First-principles data

Crystal  Space group  System  Functional  Remark  Result
pristine Mo(110)  -  reaction MoO2Cl2 → MoO2Cl* + Cl* at a full inhibitor layer of (diethylamino)trimethylsilane (bound by SiMe3(NEt2) → C4H10N* + SiC3H9*; 1.3 per nm²), 1.54 nm² cell  optB88-vdW//r²SCAN+rVV10  not checked against measurements; a lower path may exist; the inhibitors move aside, over an unknown barrier; the top may be a constrained point on the way into the layer  transition-state energy relative to the separated reactants -0.54 eV
one Rh atom on free-standing monolayer 1H-NbS2 with two S vacancies, one in each face and as close as they can be  -  -  rev-vdW-DF2  not checked against measurements  energy barrier for passing through the monolayer from the landing site 1.56 eV
sigma-5 (210)[001] symmetric tilt grain boundary in fcc Cu with Au impurity  -  one solute atom per 0.86 nm²  PBEsol  only its sign in r2SCAN was checked against measurements  change in ideal work of separation per segregant atom, Rice-Wang thermodynamic model, segregant remaining at its as-fractured site (negative if embrittling) 0.04 eV
gas-phase reaction Ga(OMe)3 + H2S → Ga(OMe)2(SH) + MeOH  -  -  ωB97M(2)//PBE0-D3(BJ)  not checked against measurements  reaction enthalpy ΔH_r at T = 298 K -35.7 kJ/mol
2H-MoTe2 (P63/mmc) with Re on 4.17% of the Mo sites (5.4×10²⁰ cm⁻³)  -  bulk layered crystal, periodic array of neutral dopants, at the undoped r2SCAN+rVV10 lattice, site symmetry mm2  r²SCAN+rVV10  not checked against measurements; another form is close in energy, and other methods may prefer it  mean radius R_1 of the first coordination shell of Re 2.696 Å; shortest bond length around Re 2.656 Å; longest bond length around Re 2.716 Å; deviation of the rhenium position from the ideal site 0.21 Å; M_tot per dopant 1 μB; mean radius R_1 of the replaced atom's first coordination shell in the dopant-free host 2.722 Å
a-Al₂O₃ with 7.2 OH groups per nm² after chemisorption of Ru(PhEt)(Et-chd) at a surface O-H site to form O-Ru(PhEt)(Et-chd·H)*  -  reaction Ru(PhEt)(Et-chd·H)* + H2 → RuH(PhEt)(Et-chd·H)* + H* (with that H on an atom that held the fragment), 1.11 nm² cell  HSE06-D3(BJ)//r²SCAN+rVV10  not checked against measurements; a product has no bond to the surface, and might desorb; one patch of a glass that a learned potential made; other bonds change too; the reference surface relaxed to a lower form; the slab has a lower form; the surface rearranged as it relaxed  ΔE_r for forming the adsorbed products from the non-interacting reactants -1.34 eV
Ru  P6₃/mmc  in tension along [10-11], other stresses relaxed  r²SCAN  -  energy relative to the unstrained structure at 1% tensile strain 2.0 meV atom⁻¹; energy relative to the unstrained structure at 2.5% tensile strain 12.4 meV atom⁻¹; energy relative to the unstrained structure at 5% tensile strain 46.7 meV atom⁻¹; energy relative to the unstrained structure at 7.5% tensile strain 96.4 meV atom⁻¹; energy relative to the unstrained structure at 8.8% tensile strain 124.8 meV atom⁻¹; energy relative to the unstrained structure at 10% tensile strain 154.3 meV atom⁻¹
amorphous In-Ga-Zn oxide (In:Ga:Zn = 3:1:2)  -  O atom (bonded to 1 In, 1 Ga and 1 Zn; 3.80 Å from the defect) at interstitial H (charge -1; as a hydroxyl; nearest metals In at 2.6 Å, In at 2.6 Å, Ga at 2.7 Å, Zn at 2.8 Å and In at 3.1 Å)  LAK on r²SCAN geometries  such values missed their lab check; a learned potential made the glass; it may ionize in a larger cell; metals trap two of the electrons, and in HSE06 such forms are almost never as stable as charge +1  ¹⁷O C_Q 3.93 MHz
the gas-phase dissociation MnOF⁻ → MnF + O⁻  -  -  ωB97M-V//ωB97X-D3(BJ)  not checked against measurements  fragmentation energy at 0 K 4.83 eV
wurtzite GaN  P6₃mc  W dopant on a Ga site (WGa), in its lowest form at each charge  r²SCAN  not checked against measurements  V_rel (q = +1, E_F = VBM) 5.6 Å³; relaxation volume for q = +1, E_F at the CBM 11.3 Å³; slope of defect formation energy vs. (001) biaxial tensile strain, charge state +1, Fermi level at VBM -165 meV/%; dE^f/dε under [100] uniaxial tension, charge state +1, E_F = E_V -56 meV/%
H-terminated Si(100)-(2×1), one H per dimer atom  -  etch step (*Ge)2(*GeH)SiH + HCl(g) → (*Ge)(*GeH)SiHCl + *GeH (HCl breaking the Si-Ge back bond; Ge in place of three of the site's Si neighbours), 1.18 nm² cell  HSE06-D3(BJ)//r²SCAN+rVV10  not checked against measurements  E_ads of the reactant prior to reaction (more negative = stronger binding) -0.22 eV; ΔE (separated reactants → product, best site) -0.09 eV
polar orthorhombic ZrO₂ with Ti substituting for 3.12% of the cations  -  stress-free, one quasi-random Zr31TiO64 cell, uniform polarization reversal through the tetragonal structure  r²SCAN  not checked against measurements  barrier height for polarization switching 35.2 meV per formula unit; end-point energy difference of the switching path (final minus initial) at fixed dopant arrangement 0.0 meV per formula unit; spontaneous polarisation along c, taken as half the switched charge 50.5 μC/cm2